Within MVS, intermetallic LaCoNi (space group #187) (remark: doubtful: the average over energy may be far from the value at the Fermi level itself, and can even change the other way) is found to have a D(E) averaged from about 0.4 eV below to about 0.4 eV above E_F of 1.270 states/eV per atom. Within HSE06, Ag-site Au in hafnium silver sulfide (Hf2AgS4) (space group #227) (12.5% Au substitution) is found to have a D(E) averaged from about 0.4 eV below to about 0.4 eV above E_F of 0.318 states/eV per atom. Within HISS, Sb substituting for Si in Ta4SiSe8 (space group F-43m) (1 in 4) is found to have a D(E) averaged from about 0.4 eV below to about 0.4 eV above E_F of 0.429 states/eV per atom. A neutral Bi vacancy (site 1 of 3) in intermetallic La2RhBi4 (space group #115) (28 atoms per supercell) was studied in HSEsol, where its D(E) averaged from about 0.4 eV below to about 0.4 eV above E_F equals 0.502 states/eV per atom. Within PBEsol, In-site Ge (site 2 of 3) in intermetallic Ca2AgIn8 (space group #123) (1 of 32 replaced) is found to have a D(E) averaged from about 0.4 eV below to about 0.4 eV above E_F of 0.432 states/eV per atom. Within r²SCAN, Cr2Y2CSi2 (space group #12) is found to have a D(E) averaged from about 0.4 eV below to about 0.4 eV above E_F of 0.455 states/eV per atom. Ir-site Pt in intermetallic ZrIrCoZn (space group #216) (1 of 8 replaced) was studied in PBEsol, where its D(E) averaged from about 0.4 eV below to about 0.4 eV above E_F equals 0.456 states/eV per atom, its spin polarisation near the Fermi level equals 1.33 % and its highest spin moment of any atom equals 0.397 μ_B. O-site Cl in zirconium aluminum oxide (Zr3Al2O) (space group #213) (1 of 4 replaced) was studied in r2SCAN+D3(BJ)-ATM, where its D(E) averaged from about 0.4 eV below to about 0.4 eV above E_F equals 0.427 states/eV per atom. Ca-site Ba in intermetallic Ca2PtNi3 (space group #166) (1 of 8 replaced) was studied in HISS, where its D(E) averaged from about 0.4 eV below to about 0.4 eV above E_F equals 0.335 states/eV per atom. MgZrCo4 (space group F-43m) was studied in HSE06, where its D(E) averaged from about 0.4 eV below to about 0.4 eV above E_F equals 0.399 states/eV per atom, its spin polarisation near the Fermi level equals -6.37 % and its highest spin moment of any atom equals 1.898 μ_B. Within HSE06, Nb-site Ta in niobium copper silicide (Nb2Cu3Si) (space group #194) (1 of 12 replaced) is found to have a D(E) averaged from about 0.4 eV below to about 0.4 eV above E_F of 0.621 states/eV per atom. Within PBEsol, Cu-site Pt in dicalcium cuprate (space group #71) (11.1% Pt substitution) is found to have a D(E) averaged from about 0.4 eV below to about 0.4 eV above E_F of 0.114 states/eV per atom. Ta2W3TiC6 (space group P4mm) was studied in r²SCAN, where its D(E) averaged from about 0.4 eV below to about 0.4 eV above E_F equals 0.385 states/eV per atom. A neutral Ca vacancy in Ca2HfIr3 (space group P63/mmc) (36-atom cell) was studied in vdW-DF-cx, where its D(E) averaged from about 0.4 eV below to about 0.4 eV above E_F equals 0.607 states/eV per atom. Ti4CN3 (space group P2/c) was studied in HSEsol, where its D(E) averaged from about 0.4 eV below to about 0.4 eV above E_F equals 0.265 states/eV per atom. Within PBEsol, iron manganese sulfide (FeMn2S4) (space group #8) is found to have a D(E) averaged from about 0.4 eV below to about 0.4 eV above E_F of 0.709 states/eV per atom and a highest spin moment of any atom of 3.282 μ_B. Within PBEsol, Hf-site Sb in dihafnium sulfide (space group #194) (1 of 16 replaced) is found to have a D(E) averaged from about 0.4 eV below to about 0.4 eV above E_F of 0.508 states/eV per atom. niobium tin platinum selenide (NbSn2PtSe8) (space group #10) was studied in SCAN, where its D(E) averaged from about 0.4 eV below to about 0.4 eV above E_F equals 0.306 states/eV per atom. Within HSE06, L12 Ni3Fe (space group Pm-3m) is found to have a D(E) averaged from about 0.4 eV below to about 0.4 eV above E_F of 0.256 states/eV per atom, a spin polarisation near the Fermi level of -18.08 % and a highest spin moment of any atom of 3.526 μ_B. When it is measured, the ordered moment is 2.99 μB (Cu3Au type, for Fe, ordered state). HfMoS2TeSe (space group Imm2) was studied in LDA, where its D(E) averaged from about 0.4 eV below to about 0.4 eV above E_F equals 0.571 states/eV per atom. C-site Ge (next to 6 Cr) in tantalum chromium gallium carbide (TaCrGaC) (space group #164) (1 of 8 replaced) was studied in HISS (remark: doubtful: the cells may be in different spin or electronic states, so their differences needn't come from the stated change), where its D(E) averaged from about 0.4 eV below to about 0.4 eV above E_F equals 0.230 states/eV per atom. Si-site W in full-Heusler FeCo2Si (1 of 8 replaced) was studied in HISS, where its D(E) averaged from about 0.4 eV below to about 0.4 eV above E_F equals 0.169 states/eV per atom, its spin polarisation near the Fermi level equals 95.56 %, its total spin magnetic moment of the cell equals 50 μ_B and its highest spin moment of any atom equals 3.421 μ_B. Within vdW-DF-C09, C substituting for B in BaIr2BP (space group I4mm) (1 in 5) is found to have a D(E) averaged from about 0.4 eV below to about 0.4 eV above E_F of 0.282 states/eV per atom. A neutral Te vacancy in zirconium telluride (Zr3Te2) (space group #139) (25 atoms per supercell) was studied in LDA, where its D(E) averaged from about 0.4 eV below to about 0.4 eV above E_F equals 0.867 states/eV per atom.